| Formula | Case | Method | Remark | Ionization energy [eV] |
|---|---|---|---|---|
| ordered In₀.₅Ga₀.₅Se | 2D sheet, +3.2% uniaxial strain along a shortest lattice vector | HSE06@PBE | doubtful | 6.25 |
| BiSbTe3 | sheet | PBE | - | 5.20 |
| Mo1 S1 Se1 | 2D sheet | HSE06@PBE | doubtful | 6.17 |
| O1 Pb1 | 2D sheet | LDA | - | 5.04 |
| ordered Sn₀.₅Ge₀.₅S | 2D sheet | r2SCAN | doubtful | 5.35 |
| InI | sheet | r2SCAN | - | 4.85 |
| Ge1 S1 Se1 | 2D sheet, on the lattice of SnSSe | LDA | - | 6.45 |
| Ga4 S2 Se1 Te1 | 2D sheet, +1% biaxial strain in its plane | r²SCAN+D3(BJ) | doubtful | 5.91 |
| HfZrS4 | sheet | optB88-vdW | - | 6.71 |
| ordered MoS₁.₅Te₀.₅ | 2D sheet, -3% biaxial strain in its plane | HSE06@PBE | - | 5.21 |
| ordered InSe₀.₅S₀.₅ | 2D sheet, -1.2% biaxial strain in its plane | HSE06@PBE | doubtful | 6.79 |
| Pt1 S2 Se2 Zr1 | 2D sheet, +3.2% biaxial strain in its plane | PBE | doubtful | 6.05 |
| AlOCl | sheet | PBE+U | - | 7.86 |
| ordered In₀.₇₅Ga₀.₂₅Te | 2D sheet, +3% biaxial strain in its plane | HSE06@PBE | - | 5.57 |
| GaS | sheet, on the lattice of GaSe | r²SCAN+D3(BJ) | - | 6.29 |
| Cl6 Na1 Nb1 | 2D sheet | PBEsol | - | 7.66 |
| Cl4 F2 Zr3 | 2D sheet, -0.75% uniaxial strain in its plane, at right angles to a shortest lattice vector | PW91 | - | 4.09 |
| Hf1 Se3 | 2D sheet | PBE | - | 5.15 |
| Mo1 S2 Se2 W1 | 2D sheet | PBE | - | 5.47 |
| Al1 N1 | 2D sheet, +0.8% uniaxial strain along a shortest lattice vector | PBE0@PBE | - | 6.61 |
| Te3 Th1 | 2D sheet | r2SCAN | - | 5.85 |
| Cl3 Ga4 N3 | 2D sheet | HSE06@PBE | doubtful | 7.47 |
| CdF2 | sheet | PBEsol | - | 8.76 |
| ordered W₀.₅Mo₀.₅Se₂ | 2D sheet | PBE | - | 5.21 |